Simulation summary

RPBE ΔSCF on r2SCAN+rVV10 geometries gives a surface Ta atom (bonded to 10 Ta, and to F and W of the adsorbate; level with the adsorbate-free surface's top heavy atom) beside reacted WF6 (split into F4W (on Ta) and 2 × F (on Ta)) on bare Ta(110) slab (θ = 0.81 nm⁻²) (remark: its lab check passed, but had no case like this; other products may be lower) a Ta 4f7/2 BE (vs. E_F, one-point calibration to experiment) of 22.08 eV and a ΔBE(Ta 4f7/2) vs. the substrate peak of 0.51 eV.